Formula; System; Method; Remark; Shortest Ti(adsorbate)-W(surface) bond length [angstrom]
TiCl4 adsorbed on bare W(110); coverage 0.88 per nm², intact; vdW-DF2; at best metastable, as a reacted form is lower in r2SCAN+rVV10; 2.79